Computed values

compound, space group, case, functional, remark, result, experimental value
BiSbSeTe2, P21/m, "sheet, 2 layers", HSE06@PBE, -, calculated band gap 0.76 eV, -
CoCu, P-6m2, "(11-20) surface, 4.9 Å film", PBE, doubtful: it includes the strain energy of another functional's geometry, surface energy 2.49 J/m², -
wurtzite MgO, -, "(112̄0)-oriented surface, 6.6 Å thick film", PBEsol, doubtful: it includes the strain energy of another functional's geometry, surface energy 1.47 J/m², "MgO (phase not stated): surface energy 1.2 J/m² (single crystal, effective cleavage initiation energy, approximate mean, precracked and tested at 77 K, double-cantilever beam cleavage)"
trigonal ordered Mg₀.₇₅Zn₀.₂₅O, P3m1, "(112̄0)-oriented surface, 6.6 Å thick film", WC, -, electron affinity 2.94 eV, -
hcp Ti, -, "(0001)-oriented surface, 6.9 Å thick film", PET-OMat-S (machine-learned potential), -, surface energy 1.73 J/m², Ti (P63/mmc): mean surface energy 1.7 J/m²
trigonal ordered InSe₀.₅S₀.₅, P3m1, -, HSE06@PBE, -, calculated band gap 1.12 eV, -
orthorhombic ordered AlP₀.₇₅As₀.₂₅, Amm2, "neutral Cu interstitial defect (Cuᵢ), 32-atom cell, μ_i = μ_i(pure element)", r²SCAN+D4, doubtful: it includes the strain energy of another functional's geometry, formation energy 2.07 eV, -
cubic perovskite NaZnF₃, -, -, PBE, doubtful, hole mass (harmonic mean over directions) 1.131 m_e, -
hexagonal LaCl₃, -, "neutral Cl vacancy (V_Cl), 24-atom host supercell", r2SCAN, -, mean outward shift of the defect site's first shell of neighbours -0.036 Å; largest shift of a host atom 0.143 Å, -
orthorhombic IrGe, Pnma, "(010)-oriented surface, 5.3 Å thick film", WC, -, density of states within about 0.2 eV of the Fermi level 0.453 states/eV per atom, -
ScInCS, P3m1, "neutral S vacancy, 36-atom cell", PBEsol, -, mean outward shift of the defect site's first shell of neighbours -0.127 Å; largest shift of a host atom 0.142 Å, -
PdNiSi, P-62m, -, CHGNet 0.3.0 (machine-learned potential), doubtful: it relaxed to a cell whose proportions differ from the given one's by over 8%, volume 12.8 Å³ per atom, -
orthorhombic MnCoSi, -, -, LDA, -, net magnetic moment 1.08 μB per atom, -
Pt2Bi3Sb, R-3, "(0001) surface, 11.9 Å film", r2SCAN, -, surface energy 1.01 J/m², -
WS₂, -, "Sb at the S position (Sb_S) in a sheet, biaxially strained in plane by -2%, doped at 1 in 24", PBE, -, lattice constant a 3.123 Å; height between the outermost atoms 3.757 Å; mean distance from the doped site to its 3 nearest neighbours 2.801 Å; change in area per atom 0.000 %, -
CaCu5-type LaNi₅, -, -, PBEsol, -, density of states within about 0.4 eV of the Fermi level 1.078 states/eV per atom; spin polarisation near the Fermi level -27.66 %; largest spin moment on one atom 0.332 μB, -